* Ba3Lu2O6 in I4/mmm: GGA-PBEsol atomic volume 18 Å³/atom
* Ca6Au in P21/m: r²SCAN ρ_calc 2.75 g cm⁻³, decomposition energy (negative if stable) 20 meV atom⁻¹, cohesive energy (E_coh) 2.55 eV/atom, DOS at EF 0.94 per eV per atom